Task: estimate the optB88-vdW//rev-vdW-DF2 result for the loss of one O atom from adsorbed CCHCHCCHO to the Rh(211) surface, leaving CHCCHCHC* and O* (remark: the same calculation in rev-vdW-DF2 missed its lab check).
Answer: ETS − EIS, with the adsorbed reactant as initial state 0.91 eV

Q: What does RPBE//rev-vdW-DF2 give for the loss of one H atom from adsorbed CH₃C(CH)OH to the Ru(10-15) surface, leaving CH₂C(CH)OH* and H*?
A: The ETS − EIS, with the adsorbed reactant as initial state is 0.90 eV.

Q: What does r²SCAN+rVV10//rev-vdW-DF2 give for the reaction CH2C(O)O* → CHC(O)O* + H* on Ir(211) (remark: the same calculation in rev-vdW-DF2 missed its lab check)?
A: The ETS − EIS, with the adsorbed reactant as initial state is 0.74 eV.

Task: estimate the optB88-vdW//rev-vdW-DF2 result for the reaction CHCH2OH* → CCH2OH* + H* on Co(0001) (remark: the same calculation in rev-vdW-DF2 missed its lab check).
Answer: ETS − EIS, with the adsorbed reactant as initial state 0.27 eV

Task: estimate the RPBE//rev-vdW-DF2 result for the loss of one F atom from adsorbed AlF₃ to the Mo(321) surface, leaving AlF₂* and F*.
Answer: ETS − EIS, with the adsorbed reactant as initial state 0.26 eV and apparent activation barrier, referenced to the gas-phase reactant -1.70 eV

Q: What does r²SCAN+rVV10//rev-vdW-DF2 give for Ti(C₂H₄)F₃* → TiF₃* + C₂H₄* on the Al-terminated γ-TiAl (110) surface (remark: the same calculation in rev-vdW-DF2 missed its lab check; the slab's lower magnetic state isn't used)?
A: The ETS − EIS, with the adsorbed reactant as initial state is 0.94 eV.

Q: What does RPBE//rev-vdW-DF2 give for the reaction Al(CH3CH(CH2)CH3)(acac)* → Al(CH3CH(CH2)CH3)* + acac* on Al/Ir-terminated IrAl(110) (acac: acetylacetonate) (remark: the saddle has no imaginary mode on a rigid slab; the surface itself rearranges)?
A: The ETS − EIS, with the adsorbed reactant as initial state is 1.25 eV.

Task: estimate the r²SCAN+rVV10//rev-vdW-DF2 result for Al(CH₃)₃Cl* → Al(CH₃)₂Cl* + CH₃* on Al/Ni-terminated NiAl(110) (remark: the same calculation in rev-vdW-DF2 missed its lab check).
Answer: ETS − EIS, with the adsorbed reactant as initial state 0.35 eV

Q: What does RPBE//rev-vdW-DF2 give for *CH₃NH₂ → *CH₃NH + *H on CoSi₂(111) (Si-terminated)?
A: The ETS − EIS, with the adsorbed reactant as initial state is 1.02 eV and the apparent activation barrier, referenced to the gas-phase reactant is 0.44 eV.

Task: estimate the rev-vdW-DF2 result for the reaction C₂H₂(a) → CHC(a) + H(a) on δ-Ni₂Si(100), Ni termination, b < a < c axis convention (remark: this method missed its lab check).
Answer: ETS − EIS, with the adsorbed reactant as initial state 1.05 eV and apparent activation barrier, referenced to the gas-phase reactant -1.04 eV

Q: What does r²SCAN+rVV10//rev-vdW-DF2 give for *Ti(NH₂)Br → *Ti(NH)Br + *H on the N/Ti-terminated TiN(100) facet (remark: the same calculation in rev-vdW-DF2 missed its lab check; the barrier may be too low, as DFT didn't follow the whole path)?
A: The ETS − EIS, with the adsorbed reactant as initial state is 0.84 eV.

Q: What does RPBE//rev-vdW-DF2 give for *SiHI → *SiH + *I on NbSi₂(10-12) (Si-terminated) (remark: the saddle is mainly another motion than the bond's breaking)?
A: The ETS − EIS, with the adsorbed reactant as initial state is 0.58 eV.

Task: estimate the RPBE//rev-vdW-DF2 result for the elementary step Mo(NH₂)Br₃* → Mo(NH)Br₃* + H* on β-Mo₂N(001) (Mo/N termination).
Answer: ETS − EIS, with the adsorbed reactant as initial state 1.38 eV

Task: estimate the rev-vdW-DF2 result for the reaction Rh(C2H5)(CO)2* → Rh(CO)2* + C2H5* on Al/Rh-terminated RhAl(110) (remark: this method missed its lab check).
Answer: ETS − EIS, with the adsorbed reactant as initial state 0.66 eV

Q: What does rev-vdW-DF2 give for MoO(OH)Cl₂(a) → MoOCl₂(a) + OH(a) at the Si-terminated Mo₃Si(110) surface (remark: this method missed its lab check)?
A: The ETS − EIS, with the adsorbed reactant as initial state is 0.43 eV.

Task: estimate the r²SCAN+rVV10//rev-vdW-DF2 result for the surface step AlH(N(CH₃)₂)* → AlH* + N(CH₃)₂* on the Al/Co-terminated CoAl(110) surface (remark: the same calculation in rev-vdW-DF2 missed its lab check; the slab's lower magnetic state isn't used).
Answer: ETS − EIS, with the adsorbed reactant as initial state 1.33 eV

Task: estimate the optB88-vdW//rev-vdW-DF2 result for the reaction Ir(EtCp)(cod)* → Ir(EtCp)* + cod* on Si-terminated IrSi(011) (axes b < a < c) (cod: 1,5-cyclooctadiene) (remark: the same calculation in rev-vdW-DF2 missed its lab check; the path may rise further; the barrier may be far too high, as the path may not begin at the reactant's lowest pose; only an estimate, as no saddle converged).
Answer: ETS − EIS, with the adsorbed reactant as initial state 0.80 eV and apparent activation barrier, referenced to the gas-phase reactant -0.70 eV

Q: What does RPBE//rev-vdW-DF2 give for the reaction ring-C6* → chain-C6* on Si-terminated PtSi(011) (axes b < a < c) (chain-C6: a chain of bare carbon atoms, ring-C6: a ring of bare carbon atoms) (remark: the surface itself rearranges)?
A: The ETS − EIS, with the adsorbed reactant as initial state is 0.46 eV.

Task: estimate the RPBE//rev-vdW-DF2 result for Ta(HBr)(NH)Br₂(ads) → Ta(NH)Br₂(ads) + HBr(ads) on ε-TaN(10-11) (N termination).
Answer: ETS − EIS, with the adsorbed reactant as initial state 0.53 eV

Task: estimate the RPBE//rev-vdW-DF2 result for the dissociation of adsorbed CHCHCHCHC into adsorbed CHCHCHC and CH on the Si-terminated C54 TiSi₂(111) surface (remark: the surface itself rearranges).
Answer: ETS − EIS, with the adsorbed reactant as initial state 1.78 eV

Q: What does optB88-vdW//rev-vdW-DF2 give for the conversion of Ta(CH₃CH(CH₂)CH₃)Cl₄ to Ta(CH₃C(CH₂)CH₃)Cl₄ + H (all species adsorbed) on the Al termination of Al₃Ta(110) (remark: the same calculation in rev-vdW-DF2 missed its lab check; the barrier may be too low, as DFT didn't follow the whole path)?
A: The ETS − EIS, with the adsorbed reactant as initial state is 0.76 eV.

Q: What does rev-vdW-DF2 give for the loss of one O atom from adsorbed CH₃C(CH₃)(O)N to the Cu(111) surface, leaving CH₃C(CH₃)N* and O* (remark: this method missed its lab check)?
A: The ETS − EIS, with the adsorbed reactant as initial state is 0.19 eV.

Task: estimate the rev-vdW-DF2 result for the reaction Ti(CH3CH(CH2)CH3)CpCl2* → TiCpCl2* + CH3CH(CH2)CH3* on Al-terminated Al3Ti(110) (remark: this method missed its lab check; the saddle is mainly another motion than the bond's breaking).
Answer: ETS − EIS, with the adsorbed reactant as initial state 0.73 eV

Q: What does r²SCAN+rVV10//rev-vdW-DF2 give for the reaction HCHO* → HCO* + H* on Si-terminated hexagonal MoSi2(10-11) (remark: the same calculation in rev-vdW-DF2 missed its lab check)?
A: The ETS − EIS, with the adsorbed reactant as initial state is 1.09 eV and the apparent activation barrier, referenced to the gas-phase reactant is -1.12 eV.

Task: estimate the r²SCAN+rVV10//rev-vdW-DF2 result for *Al(CH₃)Br → *Al(CH₃) + *Br on the Al/Sc-terminated Al₃Sc(111) facet (remark: the same calculation in rev-vdW-DF2 missed its lab check).
Answer: ETS − EIS, with the adsorbed reactant as initial state 0.18 eV

Task: estimate the optB88-vdW//rev-vdW-DF2 result for the reaction Ni(tmeda)* → Ni(CH3N(CH2)CH2CH2N(CH3)CH3)* + H* on Ni/Si-terminated NiSi(111) (tmeda: tetramethylethylenediamine) (remark: the same calculation in rev-vdW-DF2 missed its lab check).
Answer: ETS − EIS, with the adsorbed reactant as initial state 1.44 eV

Task: estimate the r²SCAN+rVV10//rev-vdW-DF2 result for NH* + * → H* + N* on Si-terminated NiSi₂(111), with * a surface site (remark: the same calculation in rev-vdW-DF2 missed its lab check).
Answer: ETS − EIS, with the adsorbed reactant as initial state 1.31 eV

Q: What does rev-vdW-DF2 give for the reaction HCHO* → HCO* + H* on Si-terminated TaSi2(10-12) (remark: this method missed its lab check; the surface itself rearranges)?
A: The ETS − EIS, with the adsorbed reactant as initial state is 1.09 eV and the apparent activation barrier, referenced to the gas-phase reactant is -0.88 eV.

Task: estimate the RPBE//rev-vdW-DF2 result for the reaction Ru(tmm)(CO)* → Ru(CO)* + tmm* on Al-terminated RuAl(100) (tmm: trimethylenemethane) (remark: DFT didn't follow the whole path; an earlier saddle may be higher).
Answer: ETS − EIS, with the adsorbed reactant as initial state 1.02 eV